First-principles data

When the reaction Rh(C2H4)2(acac)* → Rh(CH3C(O)CHC(CH2)O)(C2H4)2* + H* on Rh(211) (acac: acetylacetonate) is calculated with RPBE//rev-vdW-DF2 (remark: this method puts whole depositions too far uphill), the energy of reaction with all species adsorbed separately is -0.92 eV.